Simulation summary

We ran DFT (r2SCAN) on Ag2MgGeO4 in I-4 and found that its mean electron effective mass is 0.32 electron masses. We ran r2SCAN+rVV10 on C5H12N2O3 in P2/c and found that its mean electron effective mass is 2.50 electron masses.